Computed values

K3BiO3 [I-43m] by r²SCAN => elastic constant (C11) 54.9 GPa, elastic constant (C12) 16.5 GPa, elastic constant (C44) 14.0 GPa